Simulation summary

Task: estimate the G0W0@r2SCAN + r2SCAN relaxation energies result for C at the Al position in AlN (aluminum nitride) (remark: the host's gap may be too narrow; not converged with the cell's size; not checked against measurements).
Answer: (1-/0) level relative to the valence band maximum 4.38 eV

Q: What does ωB97M-V//ωB97X-D3(BJ) give for the gas-phase reaction SF4Cl⁻ → SF3Cl + F⁻ (remark: not checked against measurements)?
A: The energy change on dissociation at 0 K is 2.87 eV.

Q: What does r2SCAN give for an O atom (of a hydroxyl; neighbours In at 2.06 Å (which has 5 O), In at 2.10 Å (6 O); H at 0.988 Å; 0.99 Å from the defect) at interstitial H (charge +1; as a hydroxyl; nearest metals In at 2.6 Å, In at 2.6 Å, Ga at 2.8 Å, Zn at 3.1 Å and In at 3.1 Å) in low-density a-InGaZnO4 (ρ = 5.53 g/cm³) (remark: not checked against measurements; a learned potential made the glass; includes a lasting rearrangement of the glass; without the cell's charged background, about 0.2 eV higher per unit of positive charge; with the core hole its sign may differ)?
A: The initial-state O 1s core-level shift (CLS) from the mean O binding energy in the defect-free film is 0.58 eV and the change in the atom's initial-state O 1s binding energy on introducing the defect is 0.26 eV.

Task: estimate the vdW-DF2 result for ZrCp(NMe2)3 adsorbed on TiN(111), with a full layer of O in the places of the next N, and H on one O in three (coverage 0.62 × 10¹⁴ cm⁻², molecular state) (remark: not checked against measurements; an idealized termination; at best metastable, as a reacted form is lower in r2SCAN+rVV10).
Answer: adsorption energy, defined as E(adsorbate/surface) − E(surface) − E(free adsorbate) -1.07 eV

Task: estimate the PBEsol on HSE06 geometries result for the model's 32 P atoms bonded to two Ga and two In in the In0.5Ga0.5P in a stack of In0.5Ga0.5P grown pseudomorphically on GaAs(001) (remark: atoms' shifts narrowly missed their lab check; one small model of the interface; the alloy is an ordered stand-in).
Answer: ⟨ΔE_B⟩ of P 2p (initial state, zero at the mean line inside the In0.5Ga0.5P) 0.00 eV, lower end of the range of initial-state P 2p binding energy shifts from the average line inside the In0.5Ga0.5P 0.00 eV and max. initial-state P 2p CLS (vs. In0.5Ga0.5P-interior average) 0.00 eV

Task: estimate the HSE06+rVV10 on r2SCAN+rVV10 geometries result for single Cu atom on freestanding GaSe monolayer with one Se vacancy in the top Se layer (remark: not checked against measurements; a trap on the path costs more to leave; from below, a trap on the path costs more to leave; leaving the opening costs more).
Answer: E_a for penetration of the sheet from above, from the landing site 1.19 eV and through-layer migration barrier for an atom landing on the lower face, relative to its landing site 0.06 eV

Task: estimate the r2SCAN result for Cl on O's site in amorphous In-Ga-Zn oxide (In:Ga:Zn = 2:3:1) (at an O site originally bonded to Ga at 1.85 Å, Ga at 2.02 Å, In at 2.09 Å, Fermi level at the conduction band minimum, against ½Cl2 and ½O2) (remark: a learned potential made the glass; not checked against measurements; one site in one model; in a larger cell the conduction band may take its electrons).
Answer: E_form, charge state -1 3.79 eV

Task: estimate the r2SCAN+rVV10 result for HF adsorbed on Ge(111)-(1×1)-Cl with monolayer Cl termination of the top Ge atoms (coverage 0.80 × 10¹⁴ cm⁻², molecular state).
Answer: net Bader charge of the adsorbate -0.02 e and ΔE_vac on adsorption 0.48 eV

Task: estimate the ωB97M-V//PBE0-D3(BJ) result for the gas-phase reaction Al(OH)2 → Al(OH) + OH (remark: not checked against measurements).
Answer: reaction enthalpy for bond cleavage at 298 K 312.1 kJ mol⁻¹, ΔG (298 K, 1 bar) 271 kJ mol⁻¹, ΔG (500 K, 1 bar) 244 kJ mol⁻¹ and ΔG (700 K, 1 bar) 217 kJ mol⁻¹

Task: estimate the scalar-relativistic CCSD(T) result for the isolated neutral F–F diatomic system (different orbitals for different spins, lowest state found) (remark: less sure, as one determinant describes the pair poorly; unlike r2SCAN's).
Answer: 2M_S at R = 0.45 Å 2

Task: estimate the rev-vdW-DF2 result for the elementary step SiClF* + * → SiCl* + F* on C54-TiSi2(111) with Si termination (remark: not checked against measurements).
Answer: reaction energy with each species adsorbed separately 0.30 eV

Q: What does r2SCAN+rVV10 give for the reaction Si-N + NH3 → Si-NH2 + H-N of one molecule with one Si-N bond in H-containing amorphous SiOCN (11 at.% H, simulated as Si40O40N18C10H14) (at one 1.77 Å bond picked as typical, with the attacked Si bonded to 1 O, 2 N and 1 C, and the leaving N to 3 Si at angles of 107° and 122° to the bond, in the product) (remark: the glass is a bond-switching model; other bonds change too)?
A: The Bader effective charge of the Si being attacked is 3.04 e, the partial charge (Bader) on the leaving N is -1.93 e, the QTAIM charge of the molecule's N atom is -1.80 e and the Bader charge of the transferred hydrogen is 0.39 e.

Task: estimate the B2GP-PLYP-D3(BJ)//ωB97X-D3(BJ) result for the gas-phase dissociative electron attachment e⁻ + AuMe(PF3) → AuMe + PF3⁻ (remark: not checked against measurements).
Answer: 0 K thermochemical threshold energy 1.84 eV

Task: estimate the RPBE on rescaled rev-vdW-DF2 geometries result for one carbon atom incorporated on the tantalum sublattice of TaSi2 at 3.3 Å below the silicon-terminated (10-12) face (carbon relaxes away from the ideal site) (remark: the same calculation in rev-vdW-DF2 missed its lab check on pure metals; a host atom moved far off its site).
Answer: energy cost of replacing one tantalum atom by carbon, relative to gaseous CH4 less 2 H2 and to solid tantalum 5.85 eV

Q: What does r2SCAN give for a pair made of Sn at the Hf position and Si at the Hf position in monoclinic hafnia (#14) (charge 0, C1 symmetry, local vibrational mode: the 3rd highest of 3) (remark: its lab check passed, but had no case like this; may lie within the host's longitudinal optical band)?
A: The harm. freq. is 842 cm-1 and the harmonic wavenumber for ²⁸Si → ³⁰Si isotopic substitution at the Si atom of the defect is 834 cm-1.

Q: What does DD-r2SCAN give for a pair made of a substitutional Ga impurity and a substitutional B impurity in Si (silicon) (lowest-energy configuration for each charge state) (remark: the pair may not be bound)?
A: The Ω_rel for q = -2 with E_F at the valence-band maximum is -14.5 Å^3, the defect relaxation volume in charge state -2 at E_F = E_CBM is -9.1 Å^3, the slope of defect formation energy vs. (001) biaxial tensile strain, charge state -2, Fermi level at VBM is 114 meV/%, the strain derivative of the defect formation energy for uniaxial stress along [110] (tensile strain positive), charge state -2, E_F at the VBM, minimum over defect orientations is 51 meV/% and the formation energy change per unit tensile strain under [110] uniaxial stress, highest value over orientations, q = -2, E_F at the valence band maximum is 56 meV/%.

Task: estimate the r2SCAN+rVV10 result for GaEt3 adsorbed on 4H-SiC(0001), with one OH on each top Si atom (coverage 1.02 per nm², intact) (remark: an idealized termination).
Answer: slab deformation energy 0.03 eV, deformation energy of the adsorbate 0.05 eV, interaction energy between the deformed adsorbate and the deformed surface -0.80 eV and ΔE_c,nl on adsorption (nonlocal dispersion term) -0.50 eV

Task: estimate the CCSD(T)//ωB97X-D3(BJ) result for the gas-phase dissociative electron attachment e⁻ + SiEtCl → SiEt⁻ + Cl (remark: not checked against measurements).
Answer: 0 K thermochemical threshold energy 3.61 eV

Q: What does ωB97M-V//ωB97X-D3(BJ) give for the gas-phase ligand exchange NbH3Cp2 + Al(CH3)3 → NbH2(CH3)Cp2 + AlH(CH3)2 (remark: not checked against measurements)?
A: The heat of reaction ΔH at 298 K is 74.8 kJ mol⁻¹, the Gibbs free energy of reaction at 100 °C and 1 bar is 76.3 kJ mol⁻¹, the Gibbs free energy of reaction at 200 °C and 1 bar is 76.4 kJ mol⁻¹, the Gibbs free energy of reaction at 300 °C and 1 bar is 76.3 kJ mol⁻¹ and the Gibbs free energy of reaction at 400 °C and 1 bar is 76.2 kJ mol⁻¹.

Task: estimate the rev-vdW-DF2 result for the δ-Ni2Si(100) slab in which one Si atom 0.6 Å below the Ni-terminated surface is replaced by Hf (b < a < c setting).
Answer: Hf height above the topmost atoms of the clean surface -0.77 angstrom, Hf offset from the lattice site 0.27 angstrom, distance from the hafnium atom to its nearest nickel neighbor 2.48 angstrom, Bader charge on Hf 1.35 e and largest atomic displacement in the host lattice 0.67 angstrom

Q: What does r2SCAN on r2SCAN+rVV10 geometries give for a C atom (in C4H12NO3Si; bonded to 2 H, O and Si) of the adsorbed product of the step O-SiMe2(NMe2)* + O3 → O-SiMe(NMe2)(CH2-OOOH)* (earlier: SiMe2(NMe2)2 binds at O-H and loses NMe2 as HNMe2) on SiO2(101) (α-cristobalite, single SiOH: 4.9 nm⁻²) (areal coverage of 0.61 per square nanometer) (remark: the product may have lower forms)?
A: The C Bader charge (ground state) is -0.18 e, the QTAIM charge of C in the presence of the core hole, including the hole's charge is -0.83 e and the adsorbate Bader electron gain in the core-hole state (overstates charge transfer) is 0.09.

Task: estimate the r2SCAN+rVV10 result for Hf0.5Zr0.5O2 with the monoclinic P21/c structure and 6.25% cationic substitution by Ti (polar-phase (001) in-plane lattice, ε_∥ = +1%, this phase in its lowest-energy epitaxial orientation, single quasirandom Hf15Zr15Ti2O64 supercell).
Answer: effective coordination of Ti atoms 5.8, mean Ti bond length 2.020 angstrom, effective coordination of Hf atoms 6.8, mean Hf bond length 2.135 angstrom, effective coordination of Zr atoms 6.7 and mean Zr bond length 2.146 angstrom

Task: estimate the PBE0-D3(BJ)//ωB97X-D3(BJ) result for the gas-phase dissociative ionization e⁻ + GeMe3(CF3) → GeMe2(CF3)⁺ + CH3 + 2 e⁻ (remark: not checked against measurements).
Answer: 0 K thermochemical threshold energy 10.59 eV

Task: estimate the RPBE result for interstitial H at the (211) twin boundary in θ-CuAl2 (solute coverage of one atom per 0.74 nm²) (remark: not checked against measurements).
Answer: change in Griffith work of interfacial separation per solute atom (Rice-Wang, negative if embrittling), solute at the energetically preferred site on either fracture surface -0.50 eV